- tetragonal BaPtPdIn2 [P4/nmm], (100) slab, 7.1 Å thick film: r²SCAN+SOC (remark: doubtful: the cells may differ in a second way, such as a distortion that only some of them made, so their differences needn't come from the stated change) DOS within ~0.2 eV of E_F 0.431 states/eV per atom
- MgLa2 [Cmcm], (001) surface, 14.3 Å film: SCAN+rVV10 (remark: doubtful: it includes the strain energy of another functional's geometry) surface energy 0.9 J/m²